Computed values

Q: What does G₀W₀@r2SCAN, before the exciton give for tetragonal BeGa2S4 in I-4?
A: The theoretical G0W0 band gap without excitonic effects is 4.44 eV.

Task: estimate the G₀W₀@r2SCAN, before the exciton result for monoclinic sodium metastannate (Na2SnO3) in C2/c.
Answer: theoretical G0W0 band gap without excitonic effects 5.37 eV

Q: What does G₀W₀@r2SCAN, before the exciton give for trigonal SrBe2(PO4)2 in P-3?
A: The theoretical G0W0 band gap without excitonic effects is 9.35 eV.

Task: estimate the G₀W₀@r2SCAN, before the exciton result for hexagonal rubidium cadmium bromide (RbCdBr3) in P63/mmc.
Answer: theoretical G0W0 band gap without excitonic effects 5.08 eV

Q: What does G₀W₀@r2SCAN, before the exciton give for orthorhombic potassium trichloride (KCl3) in Pnma?
A: The theoretical G0W0 band gap without excitonic effects is 5.45 eV.

Task: estimate the G₀W₀@r2SCAN, before the exciton result for rhombohedral cesium germanium trichloride in R3m.
Answer: theoretical G0W0 band gap without excitonic effects 3.37 eV

Task: estimate the G₀W₀@r2SCAN, before the exciton result for hexagonal H2SiO2 in P6122.
Answer: theoretical G0W0 band gap without excitonic effects 11.10 eV

Task: estimate the G₀W₀@r2SCAN, before the exciton result for orthorhombic germylrubidium (RbGeH3) in Pnma.
Answer: theoretical G0W0 band gap without excitonic effects 4.62 eV

Q: What does G₀W₀@r2SCAN, before the exciton give for cubic Ba2HfZrO6 in Fm-3m?
A: The theoretical G0W0 band gap without excitonic effects is 5.40 eV.

Task: estimate the G₀W₀@r2SCAN, before the exciton result for smithsonite (zinc carbonate) in R-3c.
Answer: theoretical G0W0 band gap without excitonic effects 6.90 eV

Q: What does G₀W₀@r2SCAN, before the exciton give for hexagonal BaMg2Mo3O12 in P63/m?
A: The theoretical G0W0 band gap without excitonic effects is 7.12 eV.

Task: estimate the G₀W₀@r2SCAN, before the exciton result for Na2LiAlF6 in P21/c.
Answer: theoretical G0W0 band gap without excitonic effects 13.33 eV

Q: What does G₀W₀@r2SCAN, before the exciton give for orthorhombic YBS3 in Pna21?
A: The theoretical G0W0 band gap without excitonic effects is 3.72 eV.

Task: estimate the G₀W₀@r2SCAN, before the exciton result for Rb2TiO3 in Cmcm.
Answer: theoretical G0W0 band gap without excitonic effects 6.04 eV

Task: estimate the G₀W₀@r2SCAN, before the exciton result for rhombohedral K4SBr2 in R-3m.
Answer: theoretical G0W0 band gap without excitonic effects 4.33 eV

Q: What does G₀W₀@r2SCAN, before the exciton give for orthorhombic ordered Cs0.75Li0.25Cl in Amm2?
A: The theoretical G0W0 band gap without excitonic effects is 7.98 eV.